First-principles data

formula & system & functional & remark & result \\
\hline
splitting of surface-bound Si$_2$H$_6$ into adsorbed SiH$_3$SiH$_2$ and one hydrogen adatom on the silicon-terminated (110) face of Mo$_3$Si precovered with 8.9 chlorine atoms per square nanometer & cell cross-section 1.35 nm^2 & RPBE//rev-vdW-DF2 & not checked against measurements; an adsorbed state may be short-lived; the layer rearranges into a higher form than its reference, and a lower one may exist & reaction energy relative to isolated adsorbed species, without coadsorbate interactions 1.57 eV \\
otherwise clean InAs(110) surface & reaction Ga(CH3)2* → GaCH3* + CH3* (decomposition of an adsorbed fragment; the group's CH3 moves to a surface In atom that is bonded to its site, and its Ga atom bonds to a surface As atom that is two bonds from its site) at two bonded surface atoms (In-CH3 and As-Ga(CH3)2), periodic surface cell, 1.57 nm² & HSE06-D3(BJ)//r2SCAN+rVV10 & not checked against measurements & energy of reaction 0.60 eV; ΔE$_{rxn}$, product at the best site found 0.26 eV \\